When ruthenium on the hafnium site (Ru_Hf) in monoclinic hafnium(IV) oxide (space group No. 14) (total magnetic moment 1 μB for q = -1 and 0 μB for q = -2) is calculated with HSE (remark: such energies were too low in their lab check), the vertical optical emission energy, conduction band to defect, charge -1 before capture is 0.69 eV and the vertical photoionisation energy for electron release from charge state -2 is 2.55 eV.
We ran GGA-PBEsol on the rutile polymorph of TiO2 ((101) film strained 25% of the way to the lattice of WO2, space group P1, the ideal rutile cell's axes, single domain at 0 K and fixed strain) (remark: the same calculation in r2SCAN+rVV10 missed its lab check; its symmetry isn't settled; undoped rutile TiO2 comes out much too soft) and found that its smallest principal component of the static permittivity tensor is 170, its middle eigenvalue of ε_static is 204 and its maximum principal static relative permittivity is 620.
When the gas-phase reaction Co(tfac)2 → Co(tfac) + tfac (tfac: trifluoroacetylacetonato) is calculated with a collision-limit estimate on ωB97M(2)//PBE0-D3(BJ) (remark: not checked against measurements), the log10 k∞ (s⁻¹), upper bound, 200 °C is -26.6, the log10 k∞ (s⁻¹), upper bound, 300 °C is -18.3 and the log10 k∞ (s⁻¹), upper bound, 400 °C is -12.5.
When an O atom (bonded to 1 In, 1 Ga and 2 Zn; 2.68 Å from the defect) at interstitial H (charge -1; as a hydroxyl; nearest metals In at 2.5 Å, Zn at 2.5 Å, In at 2.8 Å, Ga at 2.9 Å and In at 3.0 Å) in amorphous InGaZnO4 with a low mass density of 4.75 g cm⁻³ is calculated with HSE06 on r2SCAN geometries (remark: such values missed their lab check; a learned potential made the glass; metals trap two of the electrons, and in HSE06 such forms are almost never as stable as charge +1), the C_Q (e²qQ/h) of ¹⁷O is 3.36 MHz.
We ran HSE on a hafnium–oxygen divacancy (V_Hf–V_O) in hafnon (hafnium(IV) silicate) (charge -3, spin 1/2, about Cs symmetry, nucleus: O with 1 Si at 1.63 Å and 2 Hf at 2.12 to 2.26 Å, 1.63 Å from the atom with the most spin, mean of 2 alike) and found that its ¹⁷O Fermi contact term is -38.5 MHz, its uniaxial hyperfine constant b of the oxygen-17 nucleus (A∥ = a + 2b) is -9.85 MHz, its oxygen-17 quadrupole coupling constant (QCC) is -3.00 MHz, its EFG asymmetry (Vxx − Vyy)/Vzz is 0.83, its net unpaired spin inside the atomic Voronoi polyhedron is 0.058 electrons and its PAW-sphere s spin population of the atom is 0.005 electrons.
We ran r2SCAN-D4//ωB97X-D3(BJ) on the gas-phase dissociative electron attachment e⁻ + SiH2(OMe)2 → SiH(OMe)2 + H⁻ (remark: not checked against measurements) and found that its minimum energy thermochemically required for the reaction at 0 K is 3.13 eV.
We ran RPBE//rev-vdW-DF2 on adsorbed SiN(C(CH3)(NCH3))(CH3) on the (0001) surface of cobalt (remark: the same calculation in rev-vdW-DF2 missed its lab check) and found that its formation energy referenced to gas-phase CH4, NH3, SiH4 and H2 is 4.72 eV.
We ran ωB97M-V/SMD//B3LYP-D4 on the second transition state in the aqueous cleavage of the B-O bond of B(OH)2-OSi(OH)3 (a cluster model of borosilicate glass) by water (3 further explicit waters, in pure water, associative path; at this point: H transfer) and found that its Wiberg index of the scissile B–O bond to the leaving group is 0.77, its charge of the central B in Knizia's intrinsic atomic orbital scheme is 0.91 e and its q_IAO(leaving O) is -0.91 e.
We ran r²SCAN on nickel monoaluminide (space group No. 221) (remark: not checked against measurements) and found that its bulk ballistic conductance per unit area along [010] at room temperature is 0.988 ×10¹⁵ S/m².
When scandium at an interstitial site (Sc_i) in elemental silicon (total magnetic moment 1 μB for q = +2 and 2 μB for q = +1) is calculated with DD-r2SCAN (remark: the spin is unsure; such values missed their lab check), the ΔE_rel at q = +2, initial geometry q = +1 is 0.06 eV, the Huang–Rhys factor in charge state +2, starting from the geometry of charge state +1 is 2.3, the energy of the effective phonon mode at charge +2, 1D configuration coordinate for the +2/+1 transition is 27 meV, the ΔE_rel at q = +1, initial geometry q = +2 is 0.06 eV, the Huang–Rhys factor in charge state +1, starting from the geometry of charge state +2 is 2.2 and the energy of the effective phonon mode at charge +1, 1D configuration coordinate for the +2/+1 transition is 26 meV.
We ran r²SCAN on an O atom (bonded to 3 In and 1 Ga; 2.99 Å from the defect) at an O vacancy holding two H (charge 0; as two H on metals; the missing O was bonded to 1 In and 2 Ga; nearest metals Ga at 1.9 Å, Ga at 2.0 Å, In at 2.2 Å, In at 3.2 Å and Ga at 3.2 Å) in amorphous In-Ga-O with In:Ga = 1:1 (remark: such values missed their lab check; a learned potential made the glass) and found that its C_Q (e²qQ/h) of ¹⁷O is 2.82 MHz and its electric-field-gradient (EFG) asymmetry η is 0.58.
When Rh single atom on freestanding 1H-MoS2 (monolayer) with a 21.8° tilt grain boundary of 5-7 dislocation cores and S-S bonds (landing site, 120 atoms in the sheet supercell) is calculated with HSE06+rVV10 on r2SCAN+rVV10 geometries (remark: the cell has a second, opposite boundary), the HOMO energy referenced to vacuum at the atom-bearing face is -5.80 eV and the lowest unoccupied eigenvalue aligned to the electrostatic vacuum potential on the atom's side is -5.42 eV.